We ran GGA-PBEsol on elpasolite Rb2NaNiF6(110) (11.8 Å film) (remark: doubtful) and found that its specific surface energy is 0.39 J/m^2.
When MgNb2Ir2(100) (space group No. 127) (15.3 Å film) is calculated with HSEsol (remark: doubtful: it includes the strain energy of another functional's geometry), the specific surface energy is 2.88 J/m^2.
We ran LDA on Al2BP2As(11-20) (space group No. 156) (5.5 Å film) (remark: doubtful: it includes the strain energy of another functional's geometry) and found that its specific surface energy is 1.07 J/m^2.
When the (100) surface of Cs2GeI4 (space group I4/mmm) (8.7 Å film) is calculated with HSE, the specific surface energy is 0.12 J/m^2.
We ran r²SCAN on Hf3CoGe2(100) (space group No. 62) (10.5 Å film) and found that its specific surface energy is 1.82 J/m^2.
When Mg4Ag3(100) (space group No. 139) (6.6 Å film) is calculated with HSE (remark: doubtful: it includes the strain energy of another functional's geometry), the specific surface energy is 0.95 J/m^2.
When Ag2GeS2Te(010) (space group No. 44) (17.8 Å film) is calculated with SevenNet-l3i5 (machine-learned potential), the specific surface energy is 0.19 J/m^2.
We ran LDA on cubic K2IrBr6(111) (17.6 Å film) (remark: doubtful: it includes the strain energy of another functional's geometry) and found that its specific surface energy is 0.16 J/m^2.
We ran HISS on PbSn4S5(100) (space group No. 79) (13.7 Å film) (remark: doubtful: it includes the strain energy of another functional's geometry) and found that its specific surface energy is 0.00 J/m^2.
We ran HSE on ordered Ba0.5Sr0.25Ca0.25(11-20) (space group No. 160) (6.2 Å film) (remark: doubtful: it includes the strain energy of another functional's geometry) and found that its specific surface energy is 0.35 J/m^2.
When ordered Hf1.5Zr0.5BiAs(11-20) (space group No. 156) (9.8 Å film) is calculated with HISS (remark: doubtful: it includes the strain energy of another functional's geometry), the specific surface energy is 1.42 J/m^2.
When the (110) surface of TiNi2Ga (space group P4/mmm) (6.4 Å film) is calculated with LDA (remark: doubtful: it includes the strain energy of another functional's geometry), the specific surface energy is 1.84 J/m^2.